Computed values

When Rh2PtCuAl4 [R-3m] is calculated with DFT (LDA), the heat of formation is -0.8 eV/atom. When TiGeTe4 [P21212] is calculated with r2SCAN+SOC (remark: doubtful: it includes the strain energy of another functional's geometry), the heat of formation is -0.3 eV/atom. We ran LDA+SOC on ZrAuCuSn [Pmmm] (remark: doubtful: it includes the strain energy of another functional's geometry) and found that its heat of formation is -0.3 eV/atom. We ran DFT (LDA) on KY2F7 [Cmmm] and found that its heat of formation is -4.1 eV/atom. We ran DFT (LDA) on Th2NAsO [P3m1] and found that its heat of formation is -2.5 eV/atom. When CdZn5STe2Se3 [Cm] is calculated with DFT-HSE06, the heat of formation is -0.8 eV/atom. When AgRhS2 [R-3m] is calculated with DFT-r2SCAN, the heat of formation is -0.5 eV/atom. When ZnIn2Te2Se2 [C2] is calculated with DFT-r2SCAN, the heat of formation is -0.6 eV/atom. When Ta2Pd [I4/mcm] is calculated with DFT-HSE06 (remark: doubtful: it includes the strain energy of another functional's geometry), the heat of formation is -0.2 eV/atom. We ran rVV10 on In2Ga2STeSe2 [Pm] and found that its heat of formation is -0.5 eV/atom. When MgZn3Ge4As8 [P1] is calculated with DFT-HSE06, the heat of formation is -0.3 eV/atom. When ZrW2B2 [I4/mmm] is calculated with rev-vdW-DF2 (remark: doubtful: it includes the strain energy of another functional's geometry), the heat of formation is -0.3 eV/atom. We ran vdW-DF-cx on Pb5SnS5Te [P3m1] (remark: doubtful: it includes the strain energy of another functional's geometry) and found that its heat of formation is -0.5 eV/atom. We ran DFT-PBEsol on Sr2IrBiO6 [P-1] (remark: not the ground state) and found that its heat of formation is -1.8 eV/atom. Experimentally, SiC (F-43m) has a formation enthalpy of -65.3 kJ/mol (cubic, beta, 298.15 K). When 3C-carborundum is calculated with RPA@r2SCAN, the heat of formation is -0.3 eV/atom. We ran SCAN on Y3ScC2 [R-3m] (remark: doubtful: it includes the strain energy of another functional's geometry) and found that its heat of formation is -0.5 eV/atom.